| Crystal | Space group | Case | Method | Remark | Result |
|---|---|---|---|---|---|
| ScZn2 | P6/mmm | neutral Sc monovacancy, 36-atom cell | DFT (PBEsol) | - | average DOS within approximately ±0.4 eV of the Fermi level 0.668 states/eV per atom |
| In3NPSb | Cm | neutral Sb vacancy (site 2 of 2), 36-atom cell, from the pure elements | OFR2 | doubtful: it includes the strain energy of another functional's geometry | E_f 0.88 eV |
| MgHgS2 | Pmc21 | (010) surface, 7.0 Å film | TASK | - | E_vac − E_CBM 3.84 eV |
| Rb2NiS2 | - | (010)-oriented film, about 11 Å thick (on the ordered crystal's own axes), with O for the outermost S | SOGGA | - | VBM depth below vacuum 2.28 eV |